Simulation summary

formula, space group, system, method, remark, highest zone-center phonon frequency [cm-1]
Hg6S3Se2Te, P3m1, on the lattice of Cd6S3Se2Te, GGA-PBEsol, without LO-TO splitting, 273
SnGe6Si, P3m1, at 0.5 GPa, GFN1-xTB (tight binding), without LO-TO splitting, 314